Computed values

Within LAK on r2SCAN geometries, an O atom (bonded to 1 In and 2 Ga; 2.95 Å from the defect) at interstitial H (charge +1; as a hydroxyl; nearest metals Ga at 2.2 Å, Ga at 2.5 Å, In at 2.7 Å, In at 2.8 Å and Ga at 2.8 Å) in non-crystalline In-Ga oxide of metal composition In:Ga = 2:1 (remark: such values missed their lab check; a learned potential made the glass) is found to have a nuclear quadrupole coupling constant C_Q of ¹⁷O of 5.90 MHz.
An O atom (bonded to 4 In; 2.99 Å from the defect) at interstitial H (charge -1; as H on metal; nearest metals In at 1.8 Å, In at 2.1 Å, Zn at 3.0 Å, In at 3.1 Å and In at 3.4 Å) in amorphous 4:1:1 indium-gallium-zinc oxide was studied in DFT (r2SCAN) (remark: such values missed their lab check; a learned potential made the glass; usually not the lowest form at this charge), where its nuclear quadrupole coupling constant C_Q of ¹⁷O equals 2.57 MHz and its EFG tensor asymmetry equals 0.20.
An O atom (bonded to 4 Zn at 1.88 to 1.99 Å) (the lower in coupling of 2 such) in non-crystalline In-Zn oxide of metal composition In:Zn = 1:3 (pristine, quenched model 6) was studied in DFT (r2SCAN) (remark: such values missed their lab check; a learned potential made the glass), where its nuclear quadrupole coupling constant C_Q of ¹⁷O equals -1.47 MHz and its EFG tensor asymmetry equals 0.45.
An O atom (bonded to 2 In and 1 Ga; 2.86 Å from the defect) at an O vacancy (charge +2; the missing O was bonded to 2 In and 1 Ga; nearest metals In at 2.1 Å, In at 2.7 Å, Ga at 3.0 Å, Ga at 3.0 Å and Ga at 3.2 Å) in non-crystalline In-Ga oxide of metal composition In:Ga = 1:1 was studied in LAK on r2SCAN geometries (remark: such values missed their lab check; a learned potential made the glass; includes a lasting rearrangement of the glass), where its nuclear quadrupole coupling constant C_Q of ¹⁷O equals 5.37 MHz.
An O atom (bonded to 2 In and 1 Zn at 1.96 to 2.11 Å) in amorphous 5:1:6 indium-gallium-zinc oxide (pristine, quenched model 7) was studied in DFT (r2SCAN) (remark: such values missed their lab check; a learned potential made the glass; the sign means little, as η is near 1), where its nuclear quadrupole coupling constant C_Q of ¹⁷O equals -5.01 MHz and its EFG tensor asymmetry equals 0.93.
Within HSE06 on r2SCAN geometries, an O atom (bonded to 3 In; 1.52 Å from the defect) at interstitial H (charge +1; as a hydroxyl; nearest metals In at 2.6 Å, In at 2.7 Å, In at 2.7 Å, In at 2.9 Å and In at 2.9 Å) in amorphous-phase In2O3 (remark: such values missed their lab check; a learned potential made the glass) is found to have a nuclear quadrupole coupling constant C_Q of ¹⁷O of 3.30 MHz.
Within HSE06 on r2SCAN geometries, an O atom (bonded to 3 Ga; 3.59 Å from the defect) at interstitial H (charge +1; as a hydroxyl; nearest metals Ga at 2.4 Å, Zn at 2.5 Å, Ga at 3.1 Å, Ga at 3.2 Å and Ga at 3.3 Å) in amorphous 1:4:1 indium-gallium-zinc oxide (remark: such values missed their lab check; a learned potential made the glass; includes a lasting rearrangement of the glass) is found to have a nuclear quadrupole coupling constant C_Q of ¹⁷O of 5.03 MHz.
Within DFT (r2SCAN), an O atom (bonded to 1 In and 2 Ga; 3.81 Å from the defect) at interstitial H (charge +1; as a hydroxyl; nearest metals Ga at 2.5 Å, In at 2.6 Å, Ga at 2.6 Å, In at 2.7 Å and In at 2.9 Å) in non-crystalline In-Ga oxide of metal composition In:Ga = 1:2 (remark: such values missed their lab check; a learned potential made the glass) is found to have a nuclear quadrupole coupling constant C_Q of ¹⁷O of 4.89 MHz and an EFG tensor asymmetry of 0.15.
Within DFT (r2SCAN), an O atom (bonded to 1 In, 1 Ga and 1 Zn; 3.78 Å from the defect) at an O vacancy holding two H (charge 0; as two H on metals; the missing O was bonded to 2 In and 2 Ga; nearest metals Ga at 2.2 Å, In at 2.3 Å, In at 2.4 Å, Ga at 2.5 Å and In at 3.4 Å) in amorphous 2:3:1 indium-gallium-zinc oxide (remark: such values missed their lab check; a learned potential made the glass) is found to have a nuclear quadrupole coupling constant C_Q of ¹⁷O of 5.10 MHz and an EFG tensor asymmetry of 0.16.
An O atom (bonded to 1 Ga and 2 Zn; 2.57 Å from the defect) at an O vacancy holding two H (charge 0; as two H on metals; the missing O was bonded to 2 Ga and 1 Zn; nearest metals Ga at 1.7 Å, Zn at 1.8 Å, Ga at 2.1 Å, Ga at 3.0 Å and Ga at 3.3 Å) in non-crystalline Ga-Zn oxide of metal composition Ga:Zn = 2:1 was studied in HSE06 on r2SCAN geometries (remark: such values missed their lab check; a learned potential made the glass), where its nuclear quadrupole coupling constant C_Q of ¹⁷O equals -4.68 MHz.
Within HSE06 on r2SCAN geometries, an O atom (bonded to 1 In and 2 Ga; 2.66 Å from the defect) at interstitial H (charge -1; as H on metal; nearest metals Ga at 1.5 Å, In at 2.2 Å, Ga at 2.7 Å, Ga at 3.1 Å and Ga at 3.2 Å) in non-crystalline In-Ga oxide of metal composition In:Ga = 1:5 (remark: such values missed their lab check; a learned potential made the glass; usually not the lowest form at this charge) is found to have a nuclear quadrupole coupling constant C_Q of ¹⁷O of 4.81 MHz.
Within HSE06 on r2SCAN geometries, an O atom (bonded to 4 In; 3.90 Å from the defect) at interstitial H (charge -1; as H on metal; nearest metals In at 1.8 Å, Zn at 2.2 Å, Zn at 2.5 Å, In at 2.7 Å and In at 3.0 Å) in non-crystalline In-Zn oxide of metal composition In:Zn = 2:1 (remark: such values missed their lab check; a learned potential made the glass; usually not the lowest form at this charge; includes a lasting rearrangement of the glass) is found to have a nuclear quadrupole coupling constant C_Q of ¹⁷O of 1.88 MHz.
An O atom (bonded to 4 In; 3.04 Å from the defect) at an O vacancy holding two H (charge 0; as two H on metals; the missing O was bonded to 2 In and 1 Zn; nearest metals Zn at 1.9 Å, In at 2.2 Å, In at 2.4 Å, Zn at 3.2 Å and In at 3.4 Å) in non-crystalline In-Zn oxide of metal composition In:Zn = 5:1 was studied in DFT (r2SCAN) (remark: such values missed their lab check; a learned potential made the glass; the structure isn't a minimum in HSE06), where its nuclear quadrupole coupling constant C_Q of ¹⁷O equals 2.13 MHz and its EFG tensor asymmetry equals 0.81.
Within DFT (r2SCAN), an O atom (bonded to 2 Ga and 2 Zn at 1.92 to 2.11 Å) in non-crystalline Ga-Zn oxide of metal composition Ga:Zn = 1:1 (pristine, quenched model 6) (remark: such values missed their lab check; a learned potential made the glass) is found to have a nuclear quadrupole coupling constant C_Q of ¹⁷O of 1.98 MHz and an EFG tensor asymmetry of 0.33.
Within LAK on r2SCAN geometries, an O atom (bonded to 4 In; 3.53 Å from the defect) at interstitial H (charge +1; as a hydroxyl; nearest metals Zn at 2.5 Å, In at 2.8 Å, In at 2.9 Å, In at 2.9 Å and In at 3.0 Å) in amorphous In-Ga-Zn oxide (In:Ga:Zn = 10:1:1) (remark: such values missed their lab check; a learned potential made the glass) is found to have a nuclear quadrupole coupling constant C_Q of ¹⁷O of 0.57 MHz.
An O atom (bonded to 1 Ga and 2 Zn; 3.16 Å from the defect) at an O vacancy (charge +2; the missing O was bonded to 1 In and 2 Ga; nearest metals Ga at 2.0 Å, In at 2.4 Å, Ga at 3.0 Å, Ga at 3.1 Å and Ga at 3.2 Å) in amorphous 1:2:1 indium-gallium-zinc oxide was studied in DFT (r2SCAN) (remark: such values missed their lab check; a learned potential made the glass), where its nuclear quadrupole coupling constant C_Q of ¹⁷O equals 3.99 MHz and its EFG tensor asymmetry equals 0.82.
An O atom (of a hydroxyl; neighbours Zn at 1.99 Å (which has 5 O), Zn at 2.03 Å (4 O), Zn at 2.15 Å (5 O); H at 0.967 Å; 0.97 Å from the defect) at interstitial H (charge +1; as a hydroxyl; nearest metals Zn at 2.2 Å, Zn at 2.3 Å, Zn at 2.5 Å, Zn at 2.8 Å and Zn at 2.9 Å) in non-crystalline In-Zn oxide of metal composition In:Zn = 1:5 was studied in LAK on r2SCAN geometries (remark: such values missed their lab check; a learned potential made the glass), where its nuclear quadrupole coupling constant C_Q of ¹⁷O equals -7.59 MHz and its EFG tensor asymmetry equals 0.14.
Within LAK on r2SCAN geometries, an O atom (bonded to 3 In; 3.83 Å from the defect) at an O vacancy holding one H (charge +1; as H on metal; the missing O was bonded to 3 In and 1 Ga; nearest metals In at 2.0 Å, In at 2.1 Å, Ga at 2.1 Å, In at 2.7 Å and Ga at 3.7 Å) in non-crystalline In-Ga oxide of metal composition In:Ga = 3:1 (remark: such values missed their lab check; a learned potential made the glass) is found to have a nuclear quadrupole coupling constant C_Q of ¹⁷O of 4.44 MHz.
Within HSE06 on r2SCAN geometries, an O atom (bonded to 1 In and 3 Zn; 3.99 Å from the defect) at an O vacancy holding two H (charge +2; as one H on metal and a hydroxyl; the missing O was bonded to 2 In and 2 Zn; nearest metals In at 2.1 Å, Zn at 2.1 Å, Zn at 2.4 Å, In at 2.8 Å and Zn at 3.0 Å) in non-crystalline In-Zn oxide of metal composition In:Zn = 1:2 (remark: such values missed their lab check; a learned potential made the glass) is found to have a nuclear quadrupole coupling constant C_Q of ¹⁷O of -2.17 MHz.
An O atom (bonded to 3 Ga; to 2 Ga and 1 Zn without the defect; 2.64 Å from the defect) at an O vacancy holding one H (charge -1; as H on metal; the missing O was bonded to 3 Ga and 1 Zn; nearest metals Ga at 1.6 Å, Ga at 1.7 Å, Ga at 2.3 Å, Zn at 2.6 Å and Ga at 3.4 Å) in non-crystalline Ga-Zn oxide of metal composition Ga:Zn = 5:1 was studied in LAK on r2SCAN geometries (remark: such values missed their lab check; a learned potential made the glass; metals trap two of the electrons), where its nuclear quadrupole coupling constant C_Q of ¹⁷O equals 5.10 MHz.
An O atom (bonded to 2 Ga and 2 Zn; 2.98 Å from the defect) at an O vacancy holding one H (charge +1; as H on metal; the missing O was bonded to 2 Ga and 1 Zn; nearest metals Zn at 1.9 Å, Ga at 2.0 Å, Ga at 2.4 Å, Zn at 3.2 Å and Ga at 3.3 Å) in non-crystalline Ga-Zn oxide of metal composition Ga:Zn = 1:2 was studied in LAK on r2SCAN geometries (remark: such values missed their lab check; a learned potential made the glass; the sign means little, as η is near 1), where its nuclear quadrupole coupling constant C_Q of ¹⁷O equals -2.30 MHz.
An O atom (bonded to 1 In and 3 Zn; 2.69 Å from the defect) at an O vacancy with one H 2.3 Å away (charge -1; as H on metal; the missing O was bonded to 2 In and 2 Zn; the metals nearest to the vacant site are Zn at 1.6 Å, In at 1.8 Å, Zn at 1.9 Å, In at 2.3 Å and Ga at 3.4 Å) in a-InGaZnO4 obtained at a quenching rate of 270 K ps⁻¹ was studied in HSE06 on r2SCAN geometries (remark: such values missed their lab check; a learned potential made the glass; it may ionize in a larger cell; metals trap two of the electrons, and in HSE06 such forms are almost never as stable as charge +1), where its nuclear quadrupole coupling constant C_Q of ¹⁷O equals 2.12 MHz.
An O atom (bonded to 2 In and 2 Zn at 2.00 to 2.24 Å) in non-crystalline In-Zn oxide of metal composition In:Zn = 1:1 (pristine, quenched model 6) was studied in HSE06 on r2SCAN geometries (remark: such values missed their lab check; a learned potential made the glass; the sign means little, as η is near 1), where its nuclear quadrupole coupling constant C_Q of ¹⁷O equals -2.41 MHz.
Within DFT (r2SCAN), an O atom (bonded to 2 Ga and 1 Zn; 3.75 Å from the defect) at an O vacancy (charge +2; the missing O was bonded to 1 Ga and 3 Zn; nearest metals Ga at 2.0 Å, Zn at 2.1 Å, Zn at 2.6 Å, Zn at 2.7 Å and Ga at 3.2 Å) in non-crystalline Ga-Zn oxide of metal composition Ga:Zn = 1:5 (remark: such values missed their lab check; a learned potential made the glass) is found to have a nuclear quadrupole coupling constant C_Q of ¹⁷O of 5.21 MHz and an EFG tensor asymmetry of 0.48.